Simulation summary

- C8H7FO2 (space group P21/c): r2SCAN+rVV10 mean Bader charge on carbon atoms 0.24 e, mean Bader charge on hydrogen atoms 0.17 e, mean Bader charge on oxygen atoms -1.21 e, mean Bader charge on fluorine atoms -0.69 e
- Nb8PdGe2Sb4 (space group I-42m): r²SCAN ε″ (interband, 3 eV) 16, ε″ (interband, 5 eV) 11
- Ca3 Ir1 O6 (space group P2₁/c, no. 14): r²SCAN G 62.0 GPa, tensile modulus 161 GPa, Poisson's ratio 0.29, crystallographic density Dx 5.31 g/cm3, K 129 GPa, universal anisotropy index A^U 0.36
- Ba2 O8 Te3 (space group C2/c, no. 15): r2SCAN+rVV10 bulk elastic modulus 15 GPa
- Al1 Pd3 Y3 (space group Cmcm, no. 63): r²SCAN CIE L* 81, CIE 1976 a* coordinate -2, yellowness (b*) 18, chroma (C*ab) 19
- Cs₂NaCmCl₆ (space group Fm3̄m, no. 225): HSE06 calculated smallest direct gap 6.23 eV, calculated band-gap energy (incl. SOC) 5.71 eV
- Fr2NaGaCl6 (space group Fm-3m): r2SCAN+rVV10 shifted to the HSE06 gap refractive index extrapolated to infinite wavelength 1.76, ε_inf 3.10, n at 589 nm 1.79, Abbe number 42, direct absorption onset at α = 1 μm⁻¹ 4.49 eV, calculated blueshift of the absorption onset from the bandgap 0.26 eV
- Al10 Ca1 Ir2 (space group Cmcm, no. 63): r²SCAN DOS(EF) 0.15 per eV per atom
- K1 O2 Pu1 (space group R3̄m, no. 166): r2SCAN+U cell volume per atom 17.5 Å³/atom
- Al7 Ti3 (space group C2/m, no. 12): r²SCAN E_form -0.45 eV/atom
- Cu1 Ge2 In3 La3 (space group P6̄2m, no. 189): r²SCAN mean imaginary part of the interband dielectric function from 800 to 2500 nm 34
- Hf1 In1 Mn1 S3 (space group Cmcm, no. 63): r²SCAN cell volume per atom 20.9 Å³/atom
- Ir2 Ti3 Zn1 (space group P3̄m1, no. 164), 193Ir Mössbauer spectrum: r²SCAN isomer shift (IS) at the Ir site relative to Ir metal 2.13 mm/s
- CoIr2Pt (space group P4mm): r²SCAN slope of ln(magnetic moment) vs. ln(volume) 0.98, K 281 GPa
- CaBiFeO5 (space group P21/c): r2SCAN+U elastic constant C46 9.9 GPa
- Cd1 Cs1 F6 Mo1 (space group Imma, no. 74): r2SCAN+U hole effective mass along the c axis 42 m_e
- Ga2 La1 Zn4 (space group Cmmm, no. 65): r²SCAN bulk elastic modulus 81 GPa
- Cl1 K1 O2 V1 (space group P2₁/m, no. 11): r2SCAN+U hole mass along the b-axis 1.8 m_e
- Mg8RhGa2 (space group C2/m): r²SCAN average Bader volume of Mg 7.8 Å3, average Bader volume of Rh 57.5 Å3, average Bader volume of Ga 46.8 Å3
- B1 Ba1 Ga1 Ir2 (space group I4mm, no. 107): r²SCAN E_form -0.60 eV/atom
- Ba2 Cu1 S5 U1 (space group Cmc2₁, no. 36): r2SCAN+rVV10 mean energy of the filled uranium 5f states measured from the valence band edge -1.52 eV, S 3p orbital occupancy per atom 4.8, mean energy of the filled sulfur 3p states measured from the valence band edge -2.79 eV
- Cu2 Pd3 Y3 (space group Cmcm, no. 63): r²SCAN average Bader volume of Y 15.9 Å3, average Bader volume of Pd 24.8 Å3, average Bader volume of Cu 17.3 Å3
- Mo1 O2 Rb2 S2 (space group C2/c, no. 15): r2SCAN+rVV10 energy spacing of the two uppermost valence bands 0.40 eV
- YNi2Si (space group P63/mmc): r²SCAN ρλ along the worst axis 16.7 ×10⁻¹⁶ Ω m²
- In5 Pd2 Ti4 (space group P2/m, no. 10): r²SCAN maximum spin moment within an atomic sphere 0.68 μ_B
- MnAm6Ge2S14 (space group P3): r²SCAN local magnetic moment on Mn 3.65 μ_B
- C3 Co3 Sc2 V4 (space group C2/c, no. 15): r²SCAN DOS(EF) 0.51 per eV per atom
- strontium sulfoapatite (Sr₁₀(PO₄)₆S): r²SCAN elastic constant C15 0.8 GPa
- Cl9 Cs3 Mg1 Mn2 (space group R3m, no. 160): HSE06 magnitude of the largest Mn magnetic moment within atomic spheres 4.48 μ_B
- Cr1 Te5 (space group P2/m, no. 10): r2SCAN+rVV10 shortest Cr–Te bond length 2.71 Å, closest Te–Te contact distance 3.00 Å
- Mg6 Sn6 Sr1 (space group Immm, no. 71): r²SCAN partial DOS of Sr 4d states at EF per eV and Sr atom 0.43, partial DOS of Sn 5s states at EF per eV and Sn atom 0.053, partial DOS of Sn 5p states at EF per eV and Sn atom 0.70
- Ca4 Ce3 N8 Pu1 (space group R3̄m, no. 166): r²SCAN magnitude of the Pu spin magnetic moment with spin-orbit coupling 3.41 μ_B, total spin mag. moment incl. SO coupling 3.84 μB per formula unit